First-principles data

Task: estimate the transition-state theory on r²SCAN+rVV10 result for the reaction [C2F3O2]* + Hf(NMe2)4 → NMe2* + [C2F3O2]Hf(NMe2)3 (Hf(NMe2)4 = tetrakis(dimethylamido)hafnium) at a full inhibitor layer of CF3COOH (bound by CF3COOH + OH* → C2O2F3* + H2O; 3.4 per nm²) on OH-terminated amorphous SiO₂ (4.1 OH nm⁻²) (at a gas pressure of 10 Pa, in a 1.45 nm² simulation cell) (remark: not checked against measurements; a higher saddle may lie on the way; from a constrained structure, not a true saddle; one patch of a glass that a learned potential made; the slab has a lower form; with estimated vibrations).
Answer: Arrhenius activation energy of the reaction from the adsorbed state at 250 °C 0.02 eV, log10 of the pre-exponential factor for the reaction from the adsorbed state in s⁻¹ at 250 °C 13.1, common logarithm of the forward reaction rate coefficient (per second, from the adsorbed state) at 250 °C 12.9 and base-10 logarithm of the reactive sticking coefficient, 250 °C -4.0